Computed values

According to DFT-HSE06, Zn substituting for Ca in CaCrF6 (R-3) (1 in 4) has a calculated occupied-unoccupied gap of 3.094 eV, a M_tot per cell of 8 Bohr magnetons and a maximum site-projected spin moment of 1.936 Bohr magnetons.
At the MACE-MPA-0 (machine-learned potential) level, ordered HfAs0.5P0.5 (R-3m, rhombohedral) shows an elastic constant C44 of 94.99 GPa, a Poisson's ratio (Hill) of 0.270, an isotropic aggregate VP of 4.557 km/s, a S-wave velocity of the polycrystalline material of 2.556 km/s and an elastic Debye temperature θD of 319.3 K.
According to BLYP, Lu substituting for Pt in half-Heusler TiPtGe (F-43m) (6.25% Lu) (remark: doubtful: the cell's symmetry or starting geometry may have kept it from a lower structure) has a M_tot per cell of 2.999 Bohr magnetons and a maximum site-projected spin moment of 0.628 Bohr magnetons.
At the DFT-r2SCAN level, La3Pd2NiSn3 (P-62m) shows a DOS near EF (about ±0.2 eV) of 0.273 states/eV per atom.
According to DFT-r2SCAN, C2 Sc1 Se2 Y3 (P3m1, trigonal) has an E_f of -1.4 eV per atom.
At the LAK level, MnBi2FeO6 (R-3) (remark: doubtful: it includes the strain energy of another functional's geometry) shows an E_f of -1.6 eV per atom.
At the OFR2 level, a neutral Ga-site vacancy (site 5 of 5) in Ag3 Ga9 Sr1 (P-1, triclinic) (supercell of 26 atoms) shows a DOS near EF (about ±0.4 eV) of 0.338 states/eV per atom.
According to DFT-r2SCAN, Rh3Cu (R-3m) has a unit-cell parameter a of 2.676 Å, a c lattice constant of 25.69 Å, a ρ of 11.64 g/cc, a mean nearest-neighbour distance of 2.626 Å and a minimum interatomic distance of 2.611 Å.